According to SevenNet-0 (machine-learned potential), Co₇RuTa₄ (space group P2/m) (biaxial ε_∥ = -1.2%, (001) plane) has an E_strained − E_unstrained of 2.274 meV atom⁻¹ and an average in-plane stress (σ_xx + σ_yy)/2 (tensile > 0) of -2.356 GPa. At the EAM (force field) level, 4H-Ag (space group P63/mmc) (+1.5% shear strain between [1-100] and [11-20]) shows an E_strained − E_unstrained of 0.322 meV atom⁻¹ and a shear stress τ of 0.402 GPa.